Task: estimate the r2SCAN+rVV10 result for Ge substituting for In (site 1 of 3) in In3BAs2Sb2 (space group P1) (1 in 12) (remark: doubtful: it includes the strain energy of another functional's geometry).
Answer: substitution energy 1.29 eV

Q: What does DFT (r2SCAN) give for the Al_Zn defect (site 2 of 3) in Zn3S2Se (space group P21, #4) (1 out of 12)?
A: The substitution energy is 1.43 eV.

Task: estimate the DFT (r2SCAN) result for the Zn_Ga defect in CaRh2GaSi (space group P4/nmm, #129) (1 out of 6).
Answer: substitution energy 0.46 eV

Q: What does PBEsol+D3(BJ) give for Ge substituting for In (site 3 of 3) in Cu4In3AlSe8 (space group P1) (1 in 6) (remark: doubtful: it includes the strain energy of another functional's geometry)?
A: The substitution energy is 1.23 eV.

Task: estimate the r2SCAN+rVV10 result for Sb substituting for As in Ge2As2Te5 (space group P-3m1) (1 in 8).
Answer: substitution energy -0.27 eV

Task: estimate the WC result for the Au_Pd defect in PdF4 (space group I41md, #109) (1 out of 8) (remark: doubtful: it includes the strain energy of another functional's geometry).
Answer: substitution energy 1.76 eV

Task: estimate the DFT (r2SCAN) result for the Fe_Al defect in YAP (YAlO3) (1 out of 8) (remark: doubtful: two programs disagree under PBEsol).
Answer: substitution energy 4.51 eV

Q: What does WC give for the Bi_Hg defect in SrHgO2 (space group R-3m, #166) (1 out of 7) (remark: doubtful: it includes the strain energy of another functional's geometry)?
A: The substitution energy is 0.25 eV.

Task: estimate the r2SCAN+SOC result for the C_Ge defect (site 2 of 4) in SnSi2Ge3 (space group P-4m2, #115) (1 out of 12).
Answer: substitution energy 1.90 eV

Q: What does DFT (r2SCAN) give for the Na_Si defect in Mg2SiO4 (space group Cmc21, #36) (1 out of 6) (remark: doubtful)?
A: The substitution energy is 9.63 eV.

Q: What does DFT (r2SCAN) give for the Sb_Ge defect in Ge2SnTe4 (space group P-1, #2) (1 out of 10)?
A: The substitution energy is -0.19 eV.

Task: estimate the r2SCAN+D3(BJ) result for the Te_As defect (site 2 of 3) in Ga5Al2PAs6 (space group I-4m2, #119) (1 out of 12) (remark: doubtful).
Answer: substitution energy 1.48 eV